According to transition-state theory on rev-vdW-DF2//r2SCAN+rVV10, the reaction C2F3O2* + H2O → CF3COOH + OH* at a full inhibitor layer of CF3COOH (bound by CF3COOH + OH* → C2O2F3* + H2O; 3.4 per nm²) on amorphous SiO2 with 4.1 OH per nm² (1.45 nm² cell, gas at 10 Pa) (remark: r2SCAN+rVV10 missed its lab check on layers' densities and losses; an unconfirmed saddle; one patch of a glass that a learned potential made; the slab has a lower form; with estimated vibrations) has a Arrhenius activation energy of the reaction from the adsorbed state (250 °C) of 0.79 eV, a log10 of the rate constant of the reaction from the adsorbed state in s⁻¹ (250 °C) of 7.1, a log10 of the reverse rate constant in s⁻¹ (250 °C) of 8.3 and a log10 of the reaction probability per collision (250 °C) of -4.5.

At the r2SCAN+rVV10 level, the reaction Hf(NEtMe)4 → Hf(NEtMe)3* + NEtMe* (Hf(NEtMe)4 = tetrakis(ethylmethylamido)hafnium) on H-terminated Ru(0001) with one H atom in every fcc hollow (lateral cell area: 1.01 nm²) (remark: this method missed its lab check on barriers; a lower path may exist; crowded by its periodic images) shows an activation barrier (from the adsorbed state) of 1.21 eV and a transition-state energy (relative to the separated reactants) of -0.05 eV.